DFT results

* tetragonal AlSc2N3 in No. 139, (110) in-plane biaxial strain of +2.4%: DFT-PBE unit-cell edge length a 3.142 Å, c-axis lattice parameter 13.38 Å, D_calc 3.999 g/cm³, average nearest-neighbor distance ⟨dNN⟩ 2.143 Å, min. Al–1NN distance 2.126 Å, longest center-to-vertex distance in the Al coordination polyhedron 2.263 Å
* gold (Au): EAM (force field) Voigt–Reuss–Hill shear modulus 30.07 GPa, polycrystalline Young's modulus (Hill) 84.44 GPa, elastic constant C11 168.8 GPa, elastic constant C12 135.3 GPa, elastic constant C44 44.50 GPa, Poisson's ratio (Voigt–Reuss–Hill average) 0.404 [observed: shear modulus 27 GPa (fcc), Young's modulus 80 GPa (fcc, 298 K), C11 192.44 GPa (single crystal, 296.5 K), C12 163.1 GPa (fcc, 300 K), C44 42 GPa (fcc, 298 K), Poisson's ratio 0.42 (hard drawn)]
* SnSb2Te4, freestanding sheet, isotropic in-plane strain of +3%: PET-MAD-S 1.6 (machine-learned potential) energy difference ΔE with respect to the unstrained lattice 9.818 meV atom⁻¹, mean in-plane 2D stress (positive = tensile) 2.122 N/m
* 8H-SiC in P63mc, +0.75% uniaxial strain along [11-20]: DFT-PBE unit-cell edge length a 3.098 Å, c-axis lattice parameter 20.23 Å, D_calc 3.154 g/cm³, average nearest-neighbor distance ⟨dNN⟩ 1.896 Å, min. Si–1NN distance 1.895 Å, longest center-to-vertex distance in the Si coordination polyhedron 1.904 Å [observed: unstrained SiC (8H, P63mc): a = 3.079, c = 20.147 Å; unstrained SiC (α (mainly 6H), P63mc): density 3216 kg/m³ (ceramic, hot-pressed, Al-based sintering aid)]
* tetragonal NbScBa2O6 in No. 123, (001) in-plane biaxial strain of -1%: DFT-PBEsol unit-cell edge length a 4.052 Å, c-axis lattice parameter 8.311 Å, D_calc 6.187 g/cm³, average nearest-neighbor distance ⟨dNN⟩ 2.155 Å, min. Ba–1NN distance 2.787 Å, longest center-to-vertex distance in the Ba coordination polyhedron 3.022 Å
* rhombohedral TaErC2 in No. 166: DFT-PBEsol net magnetic moment μ 0.70 Bohr magnetons per atom
* trigonal MoSiC2 in No. 156: MACE-MPA-0 (machine-learned potential) E_form 0.09 eV atom⁻¹
* D022 Ga3Ta, at 6 GPa: DFT-r2SCAN DOS within ~0.2 eV of EF 0.138 states/eV per atom
* PdNiAg2 in Pmmm, +0.8% biaxial strain in the (010) plane: SevenNet-l3i5 (machine-learned potential) energy difference ΔE with respect to the unstrained lattice 0.840 meV atom⁻¹, average in-plane stress (σxx + σyy)/2 (tensile > 0) 1.034 GPa
* L10 ZnPt in No. 123: DFT-PBE direction-averaged ρλ 10.83 10⁻¹⁶ Ω m², ρ0λ within the basal plane 12.93 10⁻¹⁶ Ω m², ρλ along the c-axis 8.175 10⁻¹⁶ Ω m², Poisson's ratio (Voigt–Reuss–Hill average) 0.337, longitudinal sound speed in the polycrystalline material 4.204 km s⁻¹, S-wave velocity of the polycrystalline material 2.084 km s⁻¹
* rhombohedral Rh3Si2Se2 in No. 166: DFT-r2SCAN bulk elastic modulus 133 GPa
* tetragonal dimanganese antimonide (Mn2Sb) in No. 129, alternating spin-up and spin-down (100) planes: WC (remark: doubtful: a label or description may not fit the structure that was computed) maximum spin magnetic moment on a single atom 2.205 μ_B [observed: Mn2Sb (P4/nmm): ordered moment 3.9 μB (for Mn, site II, neutron diffraction)]